Computed values

DD-PBE0 on HSE06 geometries gives the complex formed by a Mg atom occupying a Hf lattice site and a F atom occupying an O lattice site in ferroelectric orthorhombic hafnium oxide (charge 0, spin 1/2, on the O site with 3 Hf at a mean 2.10 Å, about C1 symmetry, nucleus: O with 1 Mg at 2.10 Å and 2 Hf at 2.24 to 2.27 Å, with the most spin) (remark: this charge is never the stable one; the electron may be partly the host's own) a ¹⁷O isotropic hyperfine coupling constant of -44.0 MHz, an anisotropic ¹⁷O hyperfine coupling constant b (A∥ = a + 2b) of -124 MHz, a nuclear quadrupole coupling constant of ¹⁷O of -14.1 MHz and a spin-up minus spin-down electron count in the atom's Voronoi cell of 0.828 electrons.